{"formula": "amorphous In-Ga-Zn-O (In:Ga:Zn = 2:3:1)", "case": "O atom (neighbours Ga at 1.92 Å (which has 4 O), Ga at 1.93 Å (4 O), Zn at 2.22 Å (4 O), Zn at 2.25 Å (4 O); 1.72 Å from the defect) at an O vacancy (charge +2; the missing O was bonded to 2 Ga and 1 Zn; nearest metals Ga at 2.0 Å, Zn at 2.1 Å, Zn at 2.7 Å, Ga at 3.2 Å and Ga at 3.2 Å)", "xc": "r2SCAN with half a core hole", "remark": "such values missed their lab check; a learned potential made the glass; includes a lasting rearrangement of the glass", "shift of the onset of the O K-edge absorption (relative to the same atom without the defect) [eV]": 0.27, "shift of the centroid of the O K-edge absorption (relative to the same atom without the defect) [eV]": -0.20}